Crystal & Space group & Case & Theory & Remark & Result & measured \\
\hline
tetragonal CaGeN & P4/nmm, #129 & [001] axis strained uniaxially by +3% & r²SCAN & without LO-TO splitting & ω_max(Γ) 700 cm^-1 & - \\
orthorhombic ordered Sn0.5Ge0.5S2 & Cmmm, #65 & - & r²SCAN & - & softest optical mode frequency at q = 0 (negative if unstable) -87.10 cm^-1 & - \\
orthorhombic AlCuNi & Cmcm, #63 & - & PET-OMat-S (machine-learned potential) & - & Hill shear modulus 42.02 GPa; polycrystalline Young's modulus (Hill) 115.3 GPa; ν (Hill average) 0.372; polycrystalline longitudinal sound velocity 5.471 km s⁻¹; isotropic aggregate V_S 2.468 km s⁻¹; Debye temperature Θ_D from the average sound velocity 362.2 K & - \\
orthorhombic ZnCa2BaO4 & Cmmm, #65 & - & LDA & - & volume per atom 13.7 Å³ per atom & - \\
rhombohedral In7As4Sb3 & R3m, #160 & - & BLYP & - & calculated VBM–CBM gap 0.00 eV & - \\
cubic FeNbP & F-43m, #216 & - & GGA-PBEsol & doubtful & mean electronic dielectric constant ε_∞ 22.00; κ_l,avg (300 K) 31.72 W/m·K; isotopically pure lattice thermal conductivity κ_pure at 300 K, averaged over x, y and z 32.13 W/m·K; isotropically averaged refractive index n(λ → ∞) 4.691 & - \\
tetragonal GaPd2Mg & P4/mmm, #123 & - & SOGGA & - & volume per atom 14.6 Å³ per atom & - \\
Ga2Al4N5P & P3m1 & +1.5% biaxial strain in the (11-20) plane & r²SCAN & - & lattice parameter a 3.262 Å; unit-cell parameter c 16.21 Å; volumetric mass density 3.920 g/cm^3; average distance from each atom to its closest neighbor 1.950 Å; shortest N–neighbor distance in the first coordination shell 1.904 Å; maximum first-shell bond length around nitrogen 1.991 Å & - \\
rhombohedral NiCu2Ba & R3m, #160 & same cell size and shape as BaIr2Ni & r²SCAN+SOC & - & density of states within about 0.2 eV of the Fermi energy 0.572 states/eV per atom; mean magnitude of the group velocity on the Fermi surface 4.828 10⁵ m/s & - \\
monoclinic HfO2 (hafnium dioxide) & C2/m, #12 & - & r²SCAN+rVV10+SOC & - & calculated VBM–CBM gap 5.03 eV & HfO2 (monoclinic, P21/c): band gap 5.7 eV \\
monoclinic Pb2SrRb2Se4 & C2/m, #12 & - & r²SCAN+rVV10 & - & volume per atom 33.8 Å³ per atom & - \\
tetragonal Ta2LuGe2 & I4/mmm, #139 & - & LDA & - & volume per atom 18.3 Å³ per atom & - \\
tetragonal ordered Zr0.5Ti0.5AgSi2 & P4mm, #99 & - & r²SCAN & - & formation energy -0.27 eV atom⁻¹ & - \\
TaNi2Si2 & I4/mmm & - & HSE12s & without LO-TO splitting & ω_max(Γ) 566 cm^-1 & - \\
orthorhombic ordered In1.5Al0.5P & Ibam, #72 & same cell size and shape as Na3AlP2 & HLE17 & - & calculated VBM–CBM gap 0.00 eV & - \\
rhombohedral CdSrO2 & R-3m, #166 & - & PBEsol on HSE06 bands with spin–orbit coupling & - & directionally averaged electron mobility at 300 K 176.2 cm²/(V s); μ_e,ab (300 K) 176.7 cm²/(V s); electron mobility μ_e in the c direction at 300 K 175.2 cm²/(V s) & - \\